Simulation summary

At the PBEsol+SOC level, BaIrO6Sc in #149 shows a magnetization M of 0.09 Bohr magnetons per atom. At the PET-MAD-S 1.6 (machine-learned potential) level, As2In5N2Sb in #8 (remark: without LO-TO splitting) shows a maximum zone-center phonon frequency (no LO-TO splitting) of 497 cm-1. At the evGW@r2SCAN level, Bi2BrClO8Sb4 in #139 shows a calculated VBM–CBM gap of 1.69 eV. According to rigid-ion Morse (force field), BaCa3Ge4O12 in Pm (-2.4% biaxial strain in the (100) plane) (remark: doubtful) has a cell volume per atom of 10.5 A^3/atom.